Computed values

Task: estimate the r2SCAN shifted to the HSE06 gap result for CrTlNaO4 (P21/m, monoclinic).
Answer: static index of refraction (electronic only) 2.02, high-frequency dielectric constant 4.08, 589 nm refractive index 2.11, long-wavelength refractive-index anisotropy 0.068, Δn at 589 nm 0.083 and Abbe number (νd) 16

Task: estimate the r2SCAN shifted to the HSE06 gap result for La2Th2O7 (P-4m2).
Answer: static index of refraction (electronic only) 2.02, high-frequency dielectric constant 4.09, 589 nm refractive index 2.06, long-wavelength refractive-index anisotropy 0.020, Δn at 589 nm 0.023 and Abbe number (νd) 37

Task: estimate the r2SCAN+rVV10 shifted to the HSE06 gap result for C10H24Br3HgN (P-1, triclinic).
Answer: static index of refraction (electronic only) 1.72, high-frequency dielectric constant 2.96, 589 nm refractive index 1.76, long-wavelength refractive-index anisotropy 0.056, Δn at 589 nm 0.067 and Abbe number (νd) 25

Q: What does r2SCAN shifted to the HSE06 gap give for ScSnF5 (C2/c)?
A: The static index of refraction (electronic only) is 1.64, the high-frequency dielectric constant is 2.69, the 589 nm refractive index is 1.67, the long-wavelength refractive-index anisotropy is 0.067, the Δn at 589 nm is 0.082 and the Abbe number (νd) is 30.